{"compound": "first transition state for breaking the Ge-N bond of the cluster GeF3-NH2 (modelling the oxidised surface of germanium nitride) with H3PO4 in water", "system": "3 further explicit waters, etchant at 1 mol/L, associative path; at this point: Ge-O forms and H transfer", "method": "B3LYP-D4/C-PCM", "Ge–N(leaving group) distance [angstrom]": 1.806, "magnitude of the unstable-mode frequency [cm^-1]": 39, "Ge-O distance (forming bond) [angstrom]": 3.372, "attack angle relative to the bond to the leaving group [deg]": 71}